First-principles data

Ag2ZnSnS4 (space group I-42m), Nb substituting for Ag, 1 in 10
functional: DFT-PBEsol
remark: doubtful
ΔE_sub: 0.12 eV

γ-vanadium dihydride (space group #225), W incorporated on the vanadium sublattice, site fraction 1/16
functional: PET-OMat-S (machine-learned potential)
ΔE_sub: 1.46 eV

MgLaPt2Al2 (space group #164), Mn incorporated on the Mg sublattice, site fraction 1/6
functional: DFT-r2SCAN
ΔE_sub: 0.07 eV

AgIn5Te8 (space group #111), Se incorporated on the Te sublattice (next to 1 Ag and 2 In), site fraction 1/16
functional: r2SCAN+SOC
remark: doubtful: it includes the strain energy of another functional's geometry
ΔE_sub: -0.27 eV

URuSb (space group #189), Ir incorporated on the Ru sublattice (next to 3 Sb and 6 U), site fraction 1/9
functional: DFT-r2SCAN
remark: doubtful: it includes the strain energy of another functional's geometry
ΔE_sub: -0.54 eV

IrO2 (space group Pa-3), As substituting for Ir, 1 in 16
functional: DFT-PBEsol
ΔE_sub: -0.25 eV

CsHF (space group C2/m), K substituting for Cs, 1 in 8
functional: DFT-HSE06
ΔE_sub: -0.01 eV

BaCuSn (space group P-6m2), Ni substituting for Cu, 1 in 8
functional: DFT-PBEsol
ΔE_sub: 0.20 eV

Y5Co2Si (space group #69), Zn incorporated on the Co sublattice (site 1 of 2), site fraction 1/8
functional: DFT-r2SCAN
ΔE_sub: -0.64 eV

Ru2Al3 (space group #139), Cd incorporated on the Ru sublattice, site fraction 1/10
functional: vdW-DF3-opt1
remark: doubtful: it includes the strain energy of another functional's geometry
ΔE_sub: 2.28 eV

Mg3Cu8Zn (space group #8), Pt incorporated on the Cu sublattice (site 3 of 4), site fraction 1/24
functional: DFT-HSE06
remark: doubtful: it includes the strain energy of another functional's geometry
ΔE_sub: -1.39 eV

Hg3Zn2Te5 (space group C2), Cd substituting for Hg (site 2 of 2), 1 in 9
functional: DFT-r2SCAN
ΔE_sub: -0.73 eV

CaPtPdGa2 (space group #119), Al incorporated on the Ga sublattice, site fraction 1/10
functional: DFT-HSE06
remark: doubtful: it includes the strain energy of another functional's geometry
ΔE_sub: -0.19 eV

CdZn3S2Te2 (space group #156), As incorporated on the Te sublattice (site 1 of 2), site fraction 1/8
functional: DFT-HSE06
remark: doubtful: it includes the strain energy of another functional's geometry
ΔE_sub: 1.35 eV

Y2IrSi (space group #5), Ag incorporated on the Ir sublattice, site fraction 1/7
functional: DFT (LDA)
remark: doubtful: it includes the strain energy of another functional's geometry
ΔE_sub: 1.22 eV

V7Ru (space group Im-3m), Mn substituting for V (next to 8 V), 1 in 28
functional: DFT-PBEsol
ΔE_sub: -0.62 eV

TiAl3-type TaPd3, Si incorporated on the Pd sublattice (site 1 of 2), site fraction 1/27
functional: DFT-PBEsol
ΔE_sub: 0.10 eV

GeAs2Te4 (space group R-3m), I substituting for Te (6-fold site), 1 in 16
functional: DFT-r2SCAN
remark: doubtful: it includes the strain energy of another functional's geometry
ΔE_sub: 0.23 eV

VPt3Te8 (space group #164), Bi incorporated on the Pt sublattice (site 2 of 2), site fraction 1/9
functional: rVV10
ΔE_sub: 1.42 eV

WAs2 (space group C2/m), Ga substituting for W, 1 in 12
functional: DFT-HSE06
remark: doubtful: it includes the strain energy of another functional's geometry
ΔE_sub: 1.68 eV

ScMnPd6 (space group #123), Cu incorporated on the Mn sublattice, site fraction 1/4
functional: SOGGA
remark: doubtful: it includes the strain energy of another functional's geometry
ΔE_sub: 0.58 eV

Fe5B2Si (space group #69), Ge incorporated on the Si sublattice, site fraction 1/4
functional: DFT-r2SCAN
remark: doubtful: it includes the strain energy of another functional's geometry
ΔE_sub: 0.84 eV

In6P3AsSb2 (space group #6), Si incorporated on the P sublattice (site 2 of 3), site fraction 1/6
functional: DFT-PBEsol
remark: doubtful: it includes the strain energy of another functional's geometry
ΔE_sub: 1.19 eV

Ba3Rh4Sn4 (space group #121), Ga incorporated on the Sn sublattice, site fraction 1/12
functional: DFT-HSE06
remark: doubtful: it includes the strain energy of another functional's geometry
ΔE_sub: 0.30 eV

TaSn4S7Se3 (space group P3m1), Ga substituting for Sn (site 3 of 4), 1 in 12
functional: HSE06+D3(BJ)
ΔE_sub: 0.42 eV

Cr3Si-type Nb3Si, Ni incorporated on the Nb sublattice, site fraction 1/24
functional: DFT (LDA)
remark: doubtful: it includes the strain energy of another functional's geometry
ΔE_sub: -0.08 eV

C40 niobium digermanide, Ti incorporated on the Nb sublattice, site fraction 1/9
functional: DFT-r2SCAN
ΔE_sub: -0.30 eV

CrSeBr, S substituting for Se in a sheet, 1 in 12
functional: r2SCAN+rVV10
remark: doubtful: it includes the strain energy of another functional's geometry
ΔE_sub: -0.45 eV

SrTa4O11 (space group #182), Cd incorporated on the Ta sublattice (site 2 of 2), site fraction 1/8
functional: MACE-MPA-0 (machine-learned potential)
ΔE_sub: 10.52 eV

Ca4Cu (space group #2), Li incorporated on the Cu sublattice, site fraction 1/6
functional: rev-vdW-DF2
ΔE_sub: 0.48 eV

AgBiSnS4 (space group #74), Sb incorporated on the Sn sublattice, site fraction 1/4
functional: DFT-r2SCAN
ΔE_sub: 1.04 eV

LaY2In3Te6 (space group C2/m), Bi substituting for Te (site 2 of 2), 1 in 18
functional: WC
remark: doubtful: it includes the strain energy of another functional's geometry
ΔE_sub: 1.43 eV